Calculated properties

compound; symmetry; system; theory; remark; result
Mg2Cd3ZnSe6; Cm; neutral magnesium vacancy (V_Mg) (site 2 of 2), 36-atom cell; HSE06; doubtful; total magnetization of the cell 2 Bohr magnetons
Rh6Bi3Te8Se; P1; far pair; SevenNet-l3i5 (machine-learned potential); doubtful; E_int of the pair (< 0 for attraction) -0.066 eV
YCuIn; P31m; gold substitutional on copper (Au_Cu) (next to 3 In and 6 Y), 1 in 9; AM05; -; density of states within about 0.4 eV of the Fermi energy 0.481 states/eV per atom
TaAlSi; P3212; (0001) surface, 9.0 Å film; WC; -; electron work function 4.21 eV
Nb3Mo5CN7; Pm; neutral niobium-on-molybdenum antisite (Nb_Mo) (site 2 of 5), 32-atom cell; mBEEF; -; density of states within about 0.4 eV of the Fermi energy 0.281 states/eV per atom
Y4AgIn; P4/mmm; (110) facet, 5.0 Å film; PBEsol; -; specific surface energy 1.02 J/m^2
YbBr2; Pbcn; (010) facet, 8.1 Å film; r²SCAN; -; CBM depth below vacuum 2.47 eV
PtS2; R-3m; -; LDA; -; calculated Eg^dir 0.987 eV
CrAl8; I4/mmm; -; r2SCAN+rVV10; -; "density of states within about 0.4 eV of the Fermi energy 0.438 states/eV per atom; spin polarization P close to the Fermi level 7.29 %; maximum atom-resolved spin moment 3.191 Bohr magnetons"
Cs2AgAuCl6; I4/mmm; -; HSE06; -; calculated VBM–CBM gap 1.82 eV
Zr3TiTe8; -; As substituting for Te (next to 1 Ti and 2 Zr) in a sheet, 1 in 24; HSE06; -; electron work function 5.27 eV
MnCo2Si; P4/mmm; -; PBEsol; doubtful: the average over energy may be far from the value at the Fermi level itself, and can even change the other way; spin polarization P close to the Fermi level 51.78 %
CuGaW2O8; C2/c; F substituting for O (next to 1 Cu and 2 W), 1 in 32; HSE06; doubtful: it includes the strain energy of another functional's geometry; substitutional energy 0.23 eV
Zr3Ni4Bi2Sb2; I-42m; -; PBEsol; -; formation energy per atom -0.57 eV atom⁻¹
L12 Au3Cu; -; tantalum substitutional on gold (Ta_Au), 1 in 24; PBEsol; -; substitutional energy 0.40 eV
ordered CoGe0.2Si0.8; P4/m; -; HSE06; -; density of states within about 0.2 eV of the Fermi energy 0.323 states/eV per atom
Ni3GeSi2; -; (001) surface slab, about 8 Å thick ({101} on the underlying tetragonal axes), with Pt for the outermost Ni; optB88-vdW; -; electron work function 5.11 eV
CsHO; Pnma; (110) facet, 9.2 Å film; WC; -; valence band maximum below the vacuum level 3.62 eV
WMoSeTe3; Pmn21; ultrathin sheet, 1 layer; MVS; -; orientationally averaged effective hole mass (harmonic average) 0.548 m₀
HfZr2Pd; P4/mmm; Ni substituting for Pd, 1 in 8; PET-OMat-S (machine-learned potential); -; substitutional energy 0.74 eV
RbLiCd3O4; Cm; -; PBEsol; -; electron effective mass m* 0.21 m₀
Ni2CuAl4; R-3m; (11-20) facet, 6.1 Å film; HSE06; doubtful: it includes the strain energy of another functional's geometry; specific surface energy 1.56 J/m^2
Ta6Mo2W3Co; Immm; -; r2SCAN+rVV10; -; "density of states within about 0.4 eV of the Fermi energy 0.600 states/eV per atom; mixing energy relative to Ta6Mo5Co and Ta6W5Co in the Immm structure 7.741 meV per atom"
Ti3Pd2PtIn3; P-62m; -; r2SCAN+SOC; -; "density of states within about 0.4 eV of the Fermi energy 0.466 states/eV per atom; maximum atom-resolved spin moment 0.546 Bohr magnetons; magnitude of the largest atomic orbital magnetic moment 0.007 Bohr magnetons"